First-principles data

Q: What does optB88-vdW give for the (10-10) surface plane of LuIrSn in P-62m, no. 189 (12.9 Å thick film)?
A: The workfunction is 3.93 eV.